Calculations on a neutral Ge monovacancy (VGe) in LaCu2Ge2 (No. 139) (25-atom cell) with LDA yield a density of states within about 0.4 eV of the Fermi level of 0.359 states/eV per atom. Calculations on B on the Si site (BSi) (site 1 of 8) in Si8C7Ge (No. 6) (1 in 16) with PBE yield a substitution energy of 0.65 eV. Calculations on a neutral P vacancy in PtPBr (P3m1) (27-atom cell) with r2SCAN+D3(BJ) yield a density of states within about 0.4 eV of the Fermi level of 0.335 states/eV per atom. With PBEsol, we obtain for ScZr2CN2 (P3m1) an energy of formation of -1.64 eV per atom. With PBE, we obtain for a neutral N monovacancy (VN) (next to 3 Ti and 3 Zr) in HfZrTiN3 (No. 156) (24-atom cell) a density of states within about 0.4 eV of the Fermi level of 0.384 states/eV per atom. Calculations on the (110) surface plane of chalcopyrite magnesium silicon arsenide (8.4 Å film) with WC (remark: doubtful: it includes the strain energy of another functional's geometry) yield a surface energy of 0.73 J/m². With r²SCAN, we obtain for S on the N site (SN) (next to 2 In and 4 Sc) in ordered Sc0.5In0.5N (No. 123) (1 in 16) a substitution energy of 1.12 eV. With r²SCAN, we obtain for CaSiGe (No. 160) a volume of 23.1 Å³ per atom.